Computed values

Formula	Space group	System	Method	Remark	Result
alpha-TeO2	P41212	interstitial B	HSE	this charge state isn't settled	distance from the B atom to its nearest neighbour, O (charge +3) 1.35 Å; distance from the B atom to its nearest neighbour, O (charge +1) 1.39 Å; distance from the B atom to its nearest neighbour, O (charge 0) 1.37 Å; distance from the B atom to its nearest neighbour, O (charge -2) 1.35 Å
rhombohedral YOF	R-3m, no. 166	substitutional B impurity at the F site (B<sub>F</sub>)	DD-RSH-CAM	-	distance from the B atom to its nearest neighbour, O (charge +4) 1.37 Å; displacement of the B atom from the lattice site (charge +4) 1.52 Å; distance from the B atom to its nearest neighbour, O (charge +2) 1.39 Å; displacement of the B atom from the lattice site (charge +2) 0.89 Å; distance from the B atom to its nearest neighbour, O (charge +1) 1.34 Å; displacement of the B atom from the lattice site (charge +1) 0.91 Å
ordered Hf<sub>0.5</sub>Zr<sub>0.5</sub>O<sub>2</sub>	Cmmm, no. 65	substitutional B impurity at the Hf site (B<sub>Hf</sub>)	DD-RSH-CAM	this charge state isn't settled	distance from the B atom to its nearest neighbour, O (charge +3) 1.40 Å; displacement of the B atom from the lattice site (charge +3) 1.00 Å; distance from the B atom to its nearest neighbour, O (charge +2) 1.44 Å; displacement of the B atom from the lattice site (charge +2) 0.90 Å; distance from the B atom to its nearest neighbour, O (charge -1) 1.39 Å; displacement of the B atom from the lattice site (charge -1) 1.21 Å
bixbyite Dy<sub>2</sub>O<sub>3</sub>	-	boron replacing dysprosium, site 8a, first coordination shell 6 × O, average site–O distance 2.28 Å	r²SCAN	this charge state isn't settled	distance from the B atom to its nearest neighbour, O (charge +4) 1.41 Å; displacement of the B atom from the lattice site (charge +4) 1.15 Å; distance from the B atom to its nearest neighbour, O (charge +3) 1.40 Å; displacement of the B atom from the lattice site (charge +3) 1.19 Å; distance from the B atom to its nearest neighbour, O (charge +1) 1.39 Å; displacement of the B atom from the lattice site (charge +1) 1.22 Å
WO3	P21/c	B on O's site, on the 4e site with 2 W neighbours at a mean 1.91 Å	r²SCAN	-	distance from the B atom to its nearest neighbour, O (charge +5) 1.35 Å; displacement of the B atom from the lattice site (charge +5) 1.60 Å
cubic Y<sub>2</sub>O<sub>3</sub>	-	substitutional B impurity at the Y site (B<sub>Y</sub>), Wyckoff 8a site, 6-fold coordinated by O, mean neighbour distance 2.28 Å	HSE	this charge state isn't settled	distance from the B atom to its nearest neighbour, O (charge 0) 1.39 Å; displacement of the B atom from the lattice site (charge 0) 1.24 Å; distance from the B atom to its nearest neighbour, O (charge -1) 1.38 Å; displacement of the B atom from the lattice site (charge -1) 1.25 Å
HfO<sub>2</sub>	P4<sub>2</sub>/nmc, no. 137	substitutional B impurity at the Hf site (B<sub>Hf</sub>)	r²SCAN	this charge state isn't settled	distance from the B atom to its nearest neighbour, O (charge +3) 1.37 Å; displacement of the B atom from the lattice site (charge +3) 1.25 Å; distance from the B atom to its nearest neighbour, O (charge +2) 1.41 Å; displacement of the B atom from the lattice site (charge +2) 1.21 Å
cubic Sc2O3	Ia-3	interstitial B	HSE	-	distance from the B atom to its nearest neighbour, O (charge +3) 1.48 Å; distance from the B atom to its nearest neighbour, O (charge +1) 1.40 Å; distance from the B atom to its nearest neighbour, O (charge 0) 1.45 Å; distance from the B atom to its nearest neighbour, O (charge -1) 1.50 Å